Calculated properties

triclinic Cl3I2Ta (P-1), I vacancy defect, Wyck. 2i, x/a = 0.5, y/b = 0.61, z/c = 0.35
functional: r²SCAN+rVV10 with HSE06 band edges
remark: further charges may be stable
transition level above valence band (+1/0): 1.21 eV
transition level below conduction band (+1/0): 1.23 eV